With r2SCAN+rVV10, we obtain for PbBiO2Cl [Cmcm] a calculated density of 8.31 g/cm3, an energy above the convex hull of competing phases of -73 meV per atom and an atomisation energy per atom of 3.99 eV/atom. Experiment gives it a density of 8.16 g/cm³ (perite). Calculations on Hf3ZrC2 [R-3m] with r2SCAN+rVV10 yield a calculated density of 10.87 g/cm3, an energy above the convex hull of competing phases of 20 meV per atom, an atomisation energy per atom of 7.68 eV/atom and a D(EF) of 0.31 per eV per atom. With DFT (PBEsol), we obtain for PdSc7Hf16N16 [Fmmm] a calculated density of 10.60 g/cm3, an energy above the convex hull of competing phases of 196 meV per atom and a D(EF) of 0.43 per eV per atom. With r2SCAN+U+rVV10, we obtain for rhombohedral chromic chloride [R-3] a calculated density of 2.96 g/cm3 and an energy above the convex hull of competing phases of -293 meV per atom. Experimentally, CrCl3 (phase not stated) has a density of 2.95 g/cm³ (X-ray). Calculations on zincblende gallium(III) antimonide [F-43m] with r2SCAN+rVV10 yield a calculated density of 5.58 g/cm3, an energy above the convex hull of competing phases of -204 meV per atom and an atomisation energy per atom of 3.11 eV/atom. Experiment gives it a density of 5.6 g/cm³ (solid at its melting point) and a cohesive energy of 587 kJ/mol (heats of formation). Calculations on Co4Al3Ge [Pmmm] with DFT (r2SCAN) yield a calculated density of 7.02 g/cm3, an energy above the convex hull of competing phases of 27 meV per atom, an atomisation energy per atom of 4.60 eV/atom and a D(EF) of 0.26 per eV per atom. With r2SCAN+rVV10, we obtain for cesium dichloroiodate [R-3m] a calculated density of 3.99 g/cm3, an energy above the convex hull of competing phases of -51 meV per atom and an atomisation energy per atom of 2.58 eV/atom. When it is measured, the density is 3.86 g/cm³. Calculations on pabstite (BaSnSi3O9) with DFT (r2SCAN) yield a calculated density of 4.12 g/cm3, an energy above the convex hull of competing phases of -28 meV per atom and an atomisation energy per atom of 6.10 eV/atom. With DFT (r2SCAN), we obtain for PaSc3 [P-6m2] a calculated density of 6.22 g/cm3, an energy above the convex hull of competing phases of 40 meV per atom, an atomisation energy per atom of 4.57 eV/atom and a D(EF) of 1.44 per eV per atom. Calculations on cubic zirconium(IV) oxide with DFT (r2SCAN) yield a calculated density of 6.21 g/cm3, an energy above the convex hull of competing phases of 56 meV per atom and an atomisation energy per atom of 7.46 eV/atom. In the lab, it shows a density of 5.89 g/cm³ (cubic, single crystal, synthetic gem cubic zirconia). In the lab, ZrO2 (phase not stated) shows a cohesive energy of 7.573 eV per atom (heats of formation). Calculations on Ti2Zn2In [Cmmm] with DFT (r2SCAN) yield a calculated density of 6.85 g/cm3, an energy above the convex hull of competing phases of 41 meV per atom, an atomisation energy per atom of 3.18 eV/atom and a D(EF) of 0.41 per eV per atom. With r2SCAN+U, we obtain for Ni8Co3Ge(PO4)8 [P1] a calculated density of 4.25 g/cm3 and an energy above the convex hull of competing phases of 31 meV per atom.